Compound	Space group	Case	Method	Remark	Result
clean m-HfO₂(1̄11)	-	S atom (in F3S; bonded to 3 F, and to O of the surface) of reacted SF4 (split into F3S (on Hf and O) and F (on Hf)), surface coverage 0.76 nm⁻²	r²SCAN on r²SCAN+rVV10 geometries	other products may be lower; less sure, as electrons probably drifted into a level that the hole pulls down	net Bader charge of the core-ionized sulfur atom, core-hole charge included 2.00 e; screening electrons gained by the adsorbate with the core hole (Bader count, which overstates charge transfer) 0.83
m-ZrO₂	-	germanium–carbon defect pair (Ge_Zr–C_O), charge +1, spin 1/2, on the O site with 4 Zr at a mean 2.21 Å, about C1 symmetry, nucleus: O with 3 Zr at 2.09 to 2.18 Å, 2.73 Å from the atom with the most spin	HSE06	this charge is never the stable one	¹⁷O HFC principal value Aii (lowest in magnitude) -7.62 MHz; intermediate-magnitude principal value of the ¹⁷O hyperfine tensor -7.89 MHz; largest-magnitude principal value of the ¹⁷O hyperfine tensor -17.0 MHz; core correction A1c to the ¹⁷O Fermi-contact hyperfine coupling 2.09 MHz
Zn₂SnO₄	P4₁22	substitutional selenium on the oxygen site, 8d lattice site, coordination shell of 3 zinc and 1 tin atoms, mean neighbour distance 2.04 Å	r2SCAN	-	r_min(Se–Zn), charge state q = 0 2.34 angstrom; off-center displacement of Se (charge state 0) 0.33 angstrom
amorphous In-Ga-Zn oxide (In:Ga:Zn = 1:4:1)	-	Ga atom (neighbours O at 1.77, 1.80 and 1.82 Å; nearest metal Zn at 3.12 Å; 2.39 Å from the defect) at an O vacancy (charge +2; the missing O was bonded to 1 In, 1 Ga and 1 Zn; nearest metals Ga at 2.4 Å, Zn at 2.6 Å, In at 2.6 Å, Ga at 2.8 Å and Ga at 2.9 Å)	r2SCAN	such values missed their lab check; a learned potential made the glass	C_Q (e²qQ/h) of ⁷¹Ga 62.4 MHz; EFG asymmetry parameter η 0.22